| formula | symmetry | case | theory | remark | result |
|---|---|---|---|---|---|
| YBO₂Se | Cmc2₁ | electrons | r²SCAN + SOC | - | Seebeck coefficient at 600 K (doping 1e+18 per cm³) -687 μV/K; Seebeck coefficient at 600 K (doping 1e+19 per cm³) -489 μV/K; Seebeck coefficient at 600 K (doping 1e+20 per cm³) -294 μV/K; Seebeck coefficient at 600 K (doping 1e+21 per cm³) -119 μV/K |
| SnSiF₆ | Fm-3m | electrons | r²SCAN + SOC | - | Seebeck coefficient at 600 K (doping 1e+18 per cm³) -678 μV/K; Seebeck coefficient at 600 K (doping 1e+19 per cm³) -480 μV/K; Seebeck coefficient at 600 K (doping 1e+20 per cm³) -285 μV/K; Seebeck coefficient at 600 K (doping 1e+21 per cm³) -112 μV/K |
| Ca2Bi2O2S3 | C2/m | electrons | r²SCAN + SOC | - | Seebeck coefficient at 600 K (doping 1e+18 per cm³) -673 μV/K; Seebeck coefficient at 600 K (doping 1e+19 per cm³) -475 μV/K; Seebeck coefficient at 600 K (doping 1e+20 per cm³) -276 μV/K; Seebeck coefficient at 600 K (doping 1e+21 per cm³) -78 μV/K |
| Al2Te5 | C2/m | holes | r²SCAN + SOC | The undoped crystal's own electrons and holes change the coefficient by 10 μV/K or more up to 10¹⁸ per cm³ at 900 K, and the second set's often at heavier doping and lower temperature too. Those values hang on the gap, and on giving electrons and holes the same relaxation time. r2SCAN usually makes a gap too narrow. HSE06 gives these bands a gap of 1.38 eV | Seebeck coefficient at 600 K (doping 1e+18 per cm³) 651 μV/K; Seebeck coefficient at 600 K (doping 1e+19 per cm³) 453 μV/K; Seebeck coefficient at 600 K (doping 1e+20 per cm³) 260 μV/K; Seebeck coefficient at 600 K (doping 1e+21 per cm³) 95 μV/K |
| SrGeO₃ | C2/c | electrons | HSE06 + SOC | - | Seebeck coefficient at 600 K (doping 1e+18 per cm³) -472 μV/K; Seebeck coefficient at 600 K (doping 1e+19 per cm³) -277 μV/K; Seebeck coefficient at 600 K (doping 1e+20 per cm³) -109 μV/K |
| MnCsO₄ | Pnma | holes | HSE06 + SOC | The holes are so heavy that they may hop rather than move in bands, which the calculation assumes | Seebeck coefficient at 600 K (doping 1e+18 per cm³) 875 μV/K; Seebeck coefficient at 600 K (doping 1e+19 per cm³) 676 μV/K; Seebeck coefficient at 600 K (doping 1e+20 per cm³) 478 μV/K; Seebeck coefficient at 600 K (doping 1e+21 per cm³) 280 μV/K |
| SnBa | Cmcm | holes | HSE06 + SOC | - | Seebeck coefficient at 600 K (doping 1e+18 per cm³) -6 μV/K; Seebeck coefficient at 600 K (doping 1e+19 per cm³) -5 μV/K; Seebeck coefficient at 600 K (doping 1e+20 per cm³) -3 μV/K; Seebeck coefficient at 600 K (doping 1e+21 per cm³) 10 μV/K |
| Nb₃Sb₂Te₅ | I-43m | holes | r²SCAN + SOC | The undoped crystal's own electrons and holes change the coefficient by 10 μV/K or more up to 10¹⁹ per cm³ at 900 K, and the second set's often at heavier doping and lower temperature too. Those values hang on the gap, and on giving electrons and holes the same relaxation time. r2SCAN usually makes a gap too narrow. HSE06 gives these bands a gap of 1.17 eV | Seebeck coefficient at 600 K (doping 1e+18 per cm³) 716 μV/K; Seebeck coefficient at 600 K (doping 1e+19 per cm³) 519 μV/K; Seebeck coefficient at 600 K (doping 1e+20 per cm³) 321 μV/K; Seebeck coefficient at 600 K (doping 1e+21 per cm³) 132 μV/K |